{"formula": "free pair of neutral fluorine and vanadium atoms", "case": "b = 0 trajectory on the lowest electronic state found, as a function of relative translational energy", "xc": "scalar-relativistic Hartree-Fock", "remark": "not checked against measurements", "distance of closest approach (at 1 eV) [Å]": 1.385, "distance of closest approach (at 3 eV) [Å]": 1.330, "distance of closest approach (at 10 eV) [Å]": 1.195, "distance of closest approach (at 30 eV) [Å]": 1.002, "distance of closest approach (at 100 eV) [Å]": 0.758, "distance of closest approach (at 300 eV) [Å]": 0.570}
{"formula": "free pair of neutral fluorine and platinum atoms", "case": "b = 0 trajectory on the lowest electronic state found, as a function of relative translational energy", "xc": "scalar-relativistic ωB97M-V", "remark": "not checked against measurements", "distance of closest approach (at 1000 eV) [Å]": 0.507, "distance of closest approach (at 3000 eV) [Å]": 0.3453}
{"formula": "free pair of neutral yttrium and cadmium atoms", "case": "b = 0 trajectory on the lowest electronic state found, as a function of relative translational energy", "xc": "scalar-relativistic CCSD(T)", "remark": "not checked against measurements", "distance of closest approach (at 3000 eV) [Å]": 0.4844}
{"formula": "an isolated pair of neutral Ni and Ga atoms", "case": "lowest electronic state found, head-on collision, by centre-of-mass energy", "xc": "scalar-relativistic PBE0", "remark": "not checked against measurements", "distance of closest approach (at 1 eV) [Å]": 1.721, "distance of closest approach (at 3 eV) [Å]": 1.611, "distance of closest approach (at 10 eV) [Å]": 1.431, "distance of closest approach (at 30 eV) [Å]": 1.227, "distance of closest approach (at 100 eV) [Å]": 0.989, "distance of closest approach (at 300 eV) [Å]": 0.771}
{"formula": "free pair of neutral sulfur and potassium atoms", "case": "b = 0 trajectory on the lowest electronic state found, as a function of relative translational energy", "xc": "scalar-relativistic MP2", "remark": "not checked against measurements", "distance of closest approach (at 1000 eV) [Å]": 0.445, "distance of closest approach (at 3000 eV) [Å]": 0.2851}
{"formula": "free pair of neutral potassium and yttrium atoms", "case": "b = 0 trajectory on the lowest electronic state found, as a function of relative translational energy", "xc": "scalar-relativistic PBE0", "remark": "not checked against measurements", "distance of closest approach (at 1000 eV) [Å]": 0.553, "distance of closest approach (at 3000 eV) [Å]": 0.3792}
{"formula": "an isolated pair of neutral Cu and Os atoms", "case": "lowest electronic state found, head-on collision, by centre-of-mass energy", "xc": "scalar-relativistic MP2", "remark": "not checked against measurements; lacks spin-orbit coupling, which matters here", "distance of closest approach (at 1 eV) [Å]": 1.865, "distance of closest approach (at 30 eV) [Å]": 1.332, "distance of closest approach (at 100 eV) [Å]": 1.086}
{"formula": "free pair of neutral oxygen and fluorine atoms", "case": "b = 0 trajectory on the lowest electronic state found, as a function of relative translational energy", "xc": "scalar-relativistic CCSD(T)", "remark": "not checked against measurements; the basis may hold a barely bound electron too tightly", "distance of closest approach (at 30 eV) [Å]": 0.767}